At the SevenNet-l3i5 (machine-learned potential) level, tetragonal HfGeSi₂O₈ in I-4m2, no. 119 (remark: doubtful: the cell and its end members may not have kept one structure) shows an enthalpy of mixing ΔH_mix from the I41/amd end members HfSiO₄ and GeSiO₄ of 45.12 meV atom⁻¹.